First-principles data

Crystal  Case  Functional  Remark  Result
zinc blende aluminium antimonide  Pt on the Al site (Pt_Al)  r2SCAN+rVV10  -  Bader charge of the Pt atom in charge state +1 -0.70 e; Bader charge of the Pt atom in charge state 0 -0.75 e; Bader charge of the Pt atom in charge state -2 -0.84 e
c-boron nitride  Pt on the B site (Pt_B)  r2SCAN  this charge state isn't settled  Bader charge of the Pt atom in charge state +1 0.99 e